Simulation summary

Formula & Symmetry & System & Functional & Result \\
\hline
GeHfSiZr & Pmmm & - & DFT (PBEsol) & formation energy -0.59 eV atom⁻¹ \\
Y2Al3BN6 & Cm & at 6 GPa & DFT (r2SCAN) & me* 1.30 m_0 \\
Cl₂Li₅PS₄ & Amm2 & -1.5% [010] uniaxial strain & rev-vdW-DF2 & calculated band gap 2.47 eV \\
NbO₆Pb₂Zr & P4/mmm & - & DFT (PBE) & D(E) averaged from about 0.2 eV below to about 0.2 eV above EF 0.339 states/eV per atom \\
LiYAgP2 & Pmmm & +1% uniaxial strain along [010] & DFT (PBEsol) & mean atomic volume 16.8 A^3/atom \\
Ag₂Li & P-62m & - & MACE-MPA-0 (machine-learned potential) & formation energy -0.18 eV atom⁻¹ \\
GaIn₂O₆Sc & R3 & (0001)-plane biaxial strain: +1.5%, cell clamped out of plane & DFT (PBE) & me* 0.26 m_0 \\
Al₂LuO₆Y & P-3m1 & P = 5 GPa & MACE-MPA-0+D3(BJ) (machine-learned potential) & mean atomic volume 11.2 A^3/atom \\